First-principles data

monoclinic AlN2Sc in C2/m
functional: r2SCAN
ρ_calc: 4.193 g/cc
nearest-neighbor distance averaged over all atoms: 2.042 Å
unit-cell edge length a: 10.08 Å
unit cell dimension b: 3.059 Å
unit cell dimension c: 8.482 Å
cell angle beta (conventional cell): 114.7 deg